compound & symmetry & system & theory & remark & result \\
\hline
GaInB6N8 & Pmm2 & at 1 GPa & GFN1-xTB (tight binding) & doubtful: it relaxed to a cell whose proportions differ from the given one's by over 8% & volume 12 Å³ per atom \\
BaCaHgP2 & P1 & P1 order with 64% unlike pairs & DFT-LDA & doubtful: it includes the strain energy of another functional's geometry & energy relative to the Cmc21 order 83.68 meV/atom \\